## NiMn2Cl6 in C2/m
HSE results
computed lowest direct bandgap: 3.78 eV

## C8H16N2O6S in C2/c
HSE results
computed lowest direct bandgap: 4.26 eV
computed band-gap energy (incl. SOC): 4.26 eV

## CuScF5 in C2/c
HSE results
computed lowest direct bandgap: 5.15 eV

## Er2O2S in P-3m1
r²SCAN results
remark: 4f levels left out
computed lowest direct bandgap: 3.67 eV

## delta-CsPbI3
HSE results
computed lowest direct bandgap: 3.25 eV
computed band-gap energy (incl. SOC): 2.50 eV
computed lowest direct bandgap including spin-orbit interaction: 2.53 eV

## CdPuF6 in Fm-3m
HSE results
computed lowest direct bandgap: 3.96 eV

## Pm(CN2)Cl in P21/m
r²SCAN results
remark: 4f levels left out
computed lowest direct bandgap: 4.10 eV

## Tl3IF2 in P21/m
HSE results
computed lowest direct bandgap: 3.41 eV
computed band-gap energy (incl. SOC): 2.79 eV
computed lowest direct bandgap including spin-orbit interaction: 2.91 eV

## SbOF in Pnma
HSE results
computed lowest direct bandgap: 4.07 eV
computed band-gap energy (incl. SOC): 4.01 eV
computed lowest direct bandgap including spin-orbit interaction: 4.01 eV

## RbInF4·2H2O in C2/c
HSE results
computed lowest direct bandgap: 7.23 eV
computed band-gap energy (incl. SOC): 7.15 eV

## CsCuPuCl6 in C2
r2SCAN+U+rVV10 results
computed lowest direct bandgap: 0.77 eV
computed band-gap energy (incl. SOC): 0.73 eV

## NaCrHfS4 in P2/m
HSE results
computed lowest direct bandgap: 2.19 eV
computed band-gap energy (incl. SOC): 2.14 eV

## BiPtCr2O8 in Cmmm
HSE results
computed lowest direct bandgap: 0.41 eV

## BiNiPtO6 in P42nm
HSE results
computed lowest direct bandgap: 0.98 eV

## PmZn3P3 in P63/mmc
HSE results
remark: 4f levels left out
computed lowest direct bandgap: 1.74 eV

## C10H5ClO3 in P-1
HSE results
computed lowest direct bandgap: 3.93 eV
computed band-gap energy (incl. SOC): 3.86 eV

## NaLaBe2H8 in P-3
HSE results
computed lowest direct bandgap: 4.53 eV
computed band-gap energy (incl. SOC): 4.43 eV

## Cm2GeMoO8 in I-4
r²SCAN results
computed lowest direct bandgap: 2.42 eV

## Zn4MnSe5 in Cm
HSE results
computed lowest direct bandgap: 2.53 eV

## Rb2TeBr2Cl4 in I4/m
HSE results
computed lowest direct bandgap: 3.25 eV
computed band-gap energy (incl. SOC): 2.75 eV
computed lowest direct bandgap including spin-orbit interaction: 3.14 eV

## TlBBr3 in P21/c
r2SCAN+rVV10 results
computed lowest direct bandgap: 3.71 eV
computed band-gap energy (incl. SOC): 3.31 eV

## Ca2NiN2 in I4/mmm
HSE results
computed lowest direct bandgap: 2.72 eV

## AgZrO(PO4) in C2/c
HSE results
computed lowest direct bandgap: 4.70 eV
computed band-gap energy (incl. SOC): 4.64 eV

## Ba2CeNbO6 in I4/m
HSE results
computed lowest direct bandgap: 2.00 eV